Computed values

We ran DD-r²SCANH on orthorhombic PbCsCl₃ (space group Pnma) and found that its calculated widest gap near the Fermi level is 4.538 eV and its calculated gap between filled and empty levels is 4.538 eV.
When a neutral missing platinum atom (v_Pt) (site 1 of 3) in Pt₄Yb₃ (space group R3̄) (Yb-rich limit, 28-atom supercell) is calculated with TPSS (remark: doubtful: it includes the strain energy of another functional's geometry), the formation energy is -0.31 eV.